Computed values

DFT (r2SCAN) run on polar orthorhombic HfO2 (Pca21), Al–N defect pair (AlHf–NO), in its lowest form at each charge (remark: not checked against measurements) finished: relaxation volume (charge -1, Fermi level at the valence band top) = -0.8 Å³, relaxation volume (charge -1, Fermi level at the conduction band bottom) = -2.5 Å³
DFT (PBEsol) run on diamond cubic Si (Fd-3m), Cr at an interstitial site (Cr_i), in the lowest form on its migration path (remark: the same calculation in r2SCAN missed its lab check) finished: relaxation volume (charge +1, Fermi level at the valence band top) = 5.0 Å³, relaxation volume (charge +1, Fermi level at the conduction band bottom) = 2.0 Å³
DFT (r2SCAN) run on 4H-SiC (P63mc), C–H defect pair (C_i–H_i), in its lowest form at each charge (remark: not checked against measurements) finished: relaxation volume (charge 0) = 14.7 Å³, slope of the formation energy with tensile biaxial strain in the (001) plane (charge 0) = -408 meV/%, slope of the formation energy with tensile strain under uniaxial stress along [100] (charge 0, minimum over orientations) = -219 meV/%, slope of the formation energy with tensile strain under uniaxial stress along [100] (charge 0, maximum over orientations) = -51 meV/%
DD-r²SCAN run on C (Fd-3m), Y on C's site, in its lowest form at each charge finished: relaxation volume (charge -1, Fermi level at the valence band top) = 17.4 Å³, relaxation volume (charge -1, Fermi level at the conduction band bottom) = 16.6 Å³, slope of the formation energy with tensile biaxial strain in the (001) plane (charge -1, Fermi level at the valence band top) = -912 meV/%, slope of the formation energy with tensile strain under uniaxial stress along [110] (charge -1, Fermi level at the valence band top) = -451 meV/%
hybrid DFT (HSE06) run on A-type La2O3, Ni at an interstitial site (Ni_i), in the lowest form on its migration path (remark: not checked against measurements) finished: relaxation volume (charge 0) = 20.6 Å³
hybrid DFT (HSE06) run on Ge-I, H–O defect pair (H_i–O_i), in its lowest form at each charge finished: relaxation volume (charge +1, Fermi level at the valence band top) = 19.3 Å³, relaxation volume (charge +1, Fermi level at the conduction band bottom) = 27.5 Å³, slope of the formation energy with tensile biaxial strain in the (001) plane (charge +1, Fermi level at the valence band top, minimum over orientations) = -116 meV/%, slope of the formation energy with tensile biaxial strain in the (001) plane (charge +1, Fermi level at the valence band top, maximum over orientations) = -109 meV/%, slope of the formation energy with tensile strain under uniaxial stress along [110] (charge +1, Fermi level at the valence band top, minimum over orientations) = -97 meV/%, slope of the formation energy with tensile strain under uniaxial stress along [110] (charge +1, Fermi level at the valence band top, maximum over orientations) = -9 meV/%
DFT (PBEsol) run on beta-Ga2O3 (C2/m), S on O's site next to a vacancy of O, in the lowest form on its migration path (remark: not checked against measurements) finished: relaxation volume (charge +2, Fermi level at the valence band top) = 14.5 Å³, relaxation volume (charge +2, Fermi level at the conduction band bottom) = 29.2 Å³
DD-r²SCAN run on beta-Si3N4 (P63/m), Se on N's site, in its lowest form at each charge (remark: a doubtful state; not checked against measurements) finished: relaxation volume (charge -1, Fermi level at the valence band top) = 13.0 Å³, relaxation volume (charge -1, Fermi level at the conduction band bottom) = 10.8 Å³, slope of the formation energy with tensile biaxial strain in the (001) plane (charge -1, Fermi level at the valence band top) = -496 meV/%, slope of the formation energy with tensile strain under uniaxial stress along [100] (charge -1, Fermi level at the valence band top, minimum over orientations) = -212 meV/%, slope of the formation energy with tensile strain under uniaxial stress along [100] (charge -1, Fermi level at the valence band top, maximum over orientations) = -84 meV/%
DD-r²SCAN run on 2H-AlN, H at an interstitial site (H_i), in its lowest form at each charge (remark: not checked against measurements) finished: relaxation volume (charge -1, Fermi level at the valence band top) = 4.0 Å³, relaxation volume (charge -1, Fermi level at the conduction band bottom) = -3.1 Å³, slope of the formation energy with tensile biaxial strain in the (001) plane (charge -1, Fermi level at the valence band top) = -125 meV/%, slope of the formation energy with tensile strain under uniaxial stress along [100] (charge -1, Fermi level at the valence band top) = -44 meV/%
DFT (PBEsol) run on c-BN, P–vacancy defect pair (PN–VN), in the lowest form on its migration path (remark: not checked against measurements) finished: relaxation volume (charge +1, Fermi level at the valence band top) = 8.9 Å³, relaxation volume (charge +1, Fermi level at the conduction band bottom) = 9.3 Å³
DFT (r2SCAN) run on alpha-quartz SiO2 (P3221), Be at an interstitial site (Be_i), in the lowest form on its migration path (remark: not checked against measurements) finished: relaxation volume (charge +2, Fermi level at the valence band top) = -2.0 Å³, relaxation volume (charge +2, Fermi level at the conduction band bottom) = 27.8 Å³
DFT (r2SCAN) run on α-GaN, F at an interstitial site (F_i), in its lowest form at each charge (remark: not checked against measurements) finished: relaxation volume (charge +1, Fermi level at the valence band top) = 11.8 Å³, relaxation volume (charge +1, Fermi level at the conduction band bottom) = 17.5 Å³, slope of the formation energy with tensile biaxial strain in the (001) plane (charge +1, Fermi level at the valence band top) = -106 meV/%, slope of the formation energy with tensile strain under uniaxial stress along [100] (charge +1, Fermi level at the valence band top, minimum over orientations) = -47 meV/%, slope of the formation energy with tensile strain under uniaxial stress along [100] (charge +1, Fermi level at the valence band top, maximum over orientations) = -30 meV/%
DFT (r2SCAN) run on α-Al2O3 (R-3c), Ge–H defect pair (Ge_Al–H_i), in its lowest form at each charge (remark: not checked against measurements) finished: relaxation volume (charge -1, Fermi level at the valence band top) = 12.4 Å³, relaxation volume (charge -1, Fermi level at the conduction band bottom) = 4.4 Å³
DD-r²SCAN run on monoclinic ZrO2 (P21/c), Sr on Zr's site, in its lowest form at each charge (remark: not checked against measurements) finished: relaxation volume (charge -2, Fermi level at the valence band top) = 14.5 Å³, relaxation volume (charge -2, Fermi level at the conduction band bottom) = 13.9 Å³, slope of the formation energy with tensile biaxial strain in the (001) plane (charge -2, Fermi level at the valence band top) = -313 meV/%, slope of the formation energy with tensile strain under uniaxial stress along [100] (charge -2, Fermi level at the valence band top) = -150 meV/%
hybrid DFT (HSE06) run on InGaZnO4 (P2/m), W on In's site, with its cations ordered, in its lowest form at each charge (remark: a doubtful state; not checked against measurements) finished: relaxation volume (charge +3, Fermi level at the valence band top) = 10.9 Å³, relaxation volume (charge +3, Fermi level at the conduction band bottom) = 22.0 Å³, slope of the formation energy with tensile biaxial strain in the (001) plane (charge +3, Fermi level at the valence band top) = 262 meV/%, slope of the formation energy with tensile strain under uniaxial stress along [100] (charge +3, Fermi level at the valence band top) = 13 meV/%
DFT (r2SCAN) run on bixbyite In2O3 (Ia-3), Cl at an interstitial site (Cl_i), in the lowest form on its migration path (remark: a rival form or path lies close; not checked against measurements) finished: relaxation volume (charge +1, Fermi level at the valence band top) = 20.6 Å³, relaxation volume (charge +1, Fermi level at the conduction band bottom) = 26.0 Å³